Simulation summary

With DFT-r2SCAN, we obtain for rhombohedral Sc2O3 [R-3c] (uniaxial strain ∥ [1-100]: -3%) a ΔE vs. the undeformed cell of 8.053 meV per atom and a stress along the uniaxial loading direction (positive for tension) of -7.337 GPa.
With MACE-MPA-0 (machine-learned potential), we obtain for hexagonal NbVC2 [P-6m2] (biaxially strained by -1.5% in the (0001) plane) a ΔE vs. the undeformed cell of 7.092 meV per atom and a mean biaxial stress (tension positive) of -7.437 GPa.
Calculations on triclinic SnZn4GeSi2N8 [P1] (biaxially strained by -3% in the (001) plane) with DFT-PBE yield a ΔE vs. the undeformed cell of 22.21 meV per atom and a mean biaxial stress (tension positive) of -10.13 GPa.
Calculations on monoclinic Sn2S3Se [P2_1/m] (-2.25% (001) biaxial strain, out-of-plane dimension fixed) with PBE+D3(BJ) yield a ΔE vs. the undeformed cell of 11.96 meV per atom and a mean biaxial stress (tension positive) of -3.772 GPa.
With PET-OMat-S (machine-learned potential), we obtain for Ag3AuIn4N4I4 [C2] (+2.4% uniaxial strain along [010]) a ΔE vs. the undeformed cell of 1.711 meV per atom and a stress along the uniaxial loading direction (positive for tension) of 0.914 GPa.
With DFT-r2SCAN, we obtain for tetragonal Zn6S5Se [P-4m2] (uniaxial strain ∥ [110]: +3%) (remark: doubtful: it includes the strain energy of another functional's geometry) a ΔE vs. the undeformed cell of 1.991 meV per atom.
Calculations on monoclinic ZrCe3O8 [C2/m] (biaxially strained by +1.5% in the (100) plane) with PET-OMat-S (machine-learned potential) yield a ΔE vs. the undeformed cell of 3.738 meV per atom and a mean biaxial stress (tension positive) of 3.030 GPa.
Calculations on hexagonal AgCo [P-6m2] (biaxially strained by -1% in the (11-20) plane) with DFT-PBEsol (remark: doubtful) yield a ΔE vs. the undeformed cell of 2.227 meV per atom.
With PET-MAD-S 1.6 (machine-learned potential), we obtain for monoclinic Ge2SiN4 [P2_1/m] (uniaxial strain ∥ [001]: +1%) a ΔE vs. the undeformed cell of 0.928 meV per atom and a stress along the uniaxial loading direction (positive for tension) of 2.548 GPa.
With PET-OMat-S (machine-learned potential), we obtain for monoclinic AlGaO3 (biaxially strained by -3% in the (001) plane) a ΔE vs. the undeformed cell of 21.77 meV per atom and a mean biaxial stress (tension positive) of -11.22 GPa.
With DFT-PBE, we obtain for rhombohedral GaIn3O6 [R3] (biaxially strained by -3% in the (0001) plane) (remark: doubtful) a ΔE vs. the undeformed cell of 24.01 meV per atom.
With GFN1-xTB (tight binding), we obtain for trigonal SnSiGe2 [P3m1] (biaxially strained by +0.8% in the (0001) plane) a ΔE vs. the undeformed cell of 1.189 meV per atom and a mean biaxial stress (tension positive) of 0.927 GPa.
Calculations on monoclinic Si5GeN8 [Pm] (biaxially strained by +1.5% in the (001) plane) with MACE-MPA-0 (machine-learned potential) yield a ΔE vs. the undeformed cell of 6.351 meV per atom and a mean biaxial stress (tension positive) of 6.104 GPa.
With PET-OMat-S (machine-learned potential), we obtain for PbFCl-type SmOCl (biaxially strained by +0.8% in the (110) plane) a ΔE vs. the undeformed cell of 1.057 meV per atom and a mean biaxial stress (tension positive) of 1.125 GPa.
Calculations on fcc Co (biaxially strained by -1.2% in the (001) plane) with EAM (force field) yield a ΔE vs. the undeformed cell of 2.738 meV per atom and a mean biaxial stress (tension positive) of -3.332 GPa.
Calculations on BaPbSn2S4 [C2/m] (+0.5% biaxial strain in the (010) plane) with MACE-MPA-0 (machine-learned potential) yield a ΔE vs. the undeformed cell of 0.250 meV per atom and a mean biaxial stress (tension positive) of 0.284 GPa.
With DFT (LDA), we obtain for monoclinic AlCuCl2Br2 [Cm] (uniaxial strain ∥ [010]: +1%) a ΔE vs. the undeformed cell of 0.554 meV per atom and a stress along the uniaxial loading direction (positive for tension) of 0.807 GPa.
With MACE-MPA-0 (machine-learned potential), we obtain for trigonal TaSi2CGe2 [P3m1] (biaxially strained by -4.5% in the (0001) plane) a ΔE vs. the undeformed cell of 20.58 meV per atom and a mean biaxial stress (tension positive) of -3.802 GPa.
With DFT-r2SCAN, we obtain for cubic MgCaGe [F-43m] (biaxially strained by -1% in the (111) plane) a ΔE vs. the undeformed cell of 1.569 meV per atom and a mean biaxial stress (tension positive) of -0.893 GPa.
With PET-OMAD-S (machine-learned potential), we obtain for trigonal Bi3Ga2In [P3m1] (+2.25% (10-10) biaxial strain, out-of-plane dimension fixed) a ΔE vs. the undeformed cell of 8.815 meV per atom and a mean biaxial stress (tension positive) of 1.789 GPa.
Calculations on trigonal GaInSSe [P3m1] (biaxially strained by +2.4% in the (0001) plane) with MACE-MPA-0+D3(BJ) (machine-learned potential) yield a ΔE vs. the undeformed cell of 9.266 meV per atom and a mean biaxial stress (tension positive) of 2.299 GPa.
With PET-OMat-S (machine-learned potential), we obtain for a sheet of HfTaTe4 (+2% biaxial strain in its plane) a ΔE vs. the undeformed cell of 6.987 meV per atom and an average in-plane stress (tensile positive) of 1.266 N/m.
Calculations on hexagonal In2SbI [P6_3mc] (biaxially strained by -1% in the (0001) plane) with PBE+D3(BJ) yield a ΔE vs. the undeformed cell of 1.112 meV per atom and a mean biaxial stress (tension positive) of -0.457 GPa.
With PET-MAD-S 1.6 (machine-learned potential), we obtain for orthorhombic PbSiGe2 [Pmm2] (under uniaxial strain of +1.6% in the [100] direction, other dimensions fixed) a ΔE vs. the undeformed cell of 2.096 meV per atom and a stress along the uniaxial loading direction (positive for tension) of 1.562 GPa.
With DFT (LDA), we obtain for a 2D sheet of PtSSe (under an in-plane biaxial strain of +2%) a ΔE vs. the undeformed cell of 9.176 meV per atom and an average in-plane stress (tensile positive) of 2.003 N/m.
Calculations on trigonal Cd2AsCl [P3m1] (uniaxial strain ∥ [0001]: +2%) with DFT-PBE yield a ΔE vs. the undeformed cell of 0.656 meV per atom and a stress along the uniaxial loading direction (positive for tension) of 0.332 GPa.
Calculations on trigonal Co2Ir [P3m1] (-3% (0001) biaxial strain, out-of-plane dimension fixed) with PET-OMat-S (machine-learned potential) yield a ΔE vs. the undeformed cell of 36.04 meV per atom and a mean biaxial stress (tension positive) of -17.17 GPa.
Calculations on orthorhombic HfSrO3 [Imma] (uniaxial strain ∥ [100]: -1%) with PET-MAD-S 1.6 (machine-learned potential) yield a ΔE vs. the undeformed cell of 1.063 meV per atom and a stress along the uniaxial loading direction (positive for tension) of -2.481 GPa.
With DFT-PBEsol, we obtain for rhombohedral Al2In3As5 [R3m] (biaxially strained by -1% in the (0001) plane) a ΔE vs. the undeformed cell of 2.149 meV per atom and a mean biaxial stress (tension positive) of -1.336 GPa.
Calculations on MoReS2Te2 [Imm2] (+2% biaxial strain in the (001) plane, other dimensions held) with DFT-PBEsol yield a ΔE vs. the undeformed cell of 7.537 meV per atom and a mean biaxial stress (tension positive) of 2.742 GPa.
With MACE-MPA-0 (machine-learned potential), we obtain for monoclinic MoTi2Hf3N6 [Pm] (-2.4% (010) biaxial strain, out-of-plane dimension fixed) a ΔE vs. the undeformed cell of 23.41 meV per atom and a mean biaxial stress (tension positive) of -15.61 GPa.
With DFT-PBEsol, we obtain for In4PAs3 [Pmm2] (+2.4% biaxial strain in the (001) plane) a ΔE vs. the undeformed cell of 6.708 meV per atom and a mean biaxial stress (tension positive) of 1.646 GPa.